Simulation summary

Calculations on the reaction Si2H6* → SiH3SiH2* + H* on Co/Si-terminated CoSi(100) precovered with 3.4 CO per nm² (1.17 nm² cell) with rev-vdW-DF2 (remark: this method missed its lab check on clean surfaces' barriers; no saddle was found on the path; the clean surface's value is doubtful; the top lies below the separated reactants or products) yield a gas-referenced peak energy of the proposed pathway relative to that on the bare surface of -0.28 eV.